Simulation summary

PBEsol gives Al5C3N (P63mc) a lowest optical phonon frequency at Γ (imaginary shown as negative) of 80.52 cm⁻¹, an average ε<sub>∞</sub> of 7.266 and an orientationally averaged refractive index in the long-wavelength limit of 2.696.